| compound | space group | functional | mixing energy relative to Al2AsSb and Al2PSb in the Pmm2 structure [meV per atom] |
|---|---|---|---|
| Al6AsP2Sb3 | No. 25 | GGA-PBE | 1.493 |